{"compound": "B4 MgSe", "system": "+1% biaxial strain in the (0001) plane", "method": "PBEsol+D3(BJ)", "remark": "without LO-TO splitting", "ω_max(Γ) [cm-1]": 293}